Simulation summary

compound & symmetry & system & method & remark & highest optical phonon frequency at Γ [cm^-1] \\
\hline
Ca$_{2}$RuTaO$_{6}$ & I4/m & - & MACE-MPA-0 (machine-learned potential) & without LO-TO splitting & 787 \\
CuCo$_{3}$ & R$\bar{3}$m & - & EAM (force field) & without LO-TO splitting & 309 \\
Ru$_{11}$Co & Pmm2 & - & SevenNet-0 (machine-learned potential) & without LO-TO splitting & 249 \\
layered perovskite Sr$_{2}$MoO$_{4}$ & I4/mmm & - & GGA-PBEsol & without LO-TO splitting & 700 \\
ZrSi$_{4}$Ge$_{5}$ & Imm2 & - & SevenNet-0 (machine-learned potential) & without LO-TO splitting & 404 \\
tungsten disulphide & - & two-dimensional (2D) nanosheet, +4.5% uniaxial strain along a shortest lattice vector, other dimensions held & MACE-MPA-0 (machine-learned potential) & without LO-TO splitting & 407 \\
NiAg$_{11}$Sn$_{3}$Sb & Pm & - & MACE-MPA-0 (machine-learned potential) & without LO-TO splitting & 140 \\
HfWO4 & Cmmm & - & MACE-MPA-0 (machine-learned potential) & doubtful: it relaxed to a cell whose proportions differ from the given one's by over 8%; without LO-TO splitting & 664 \\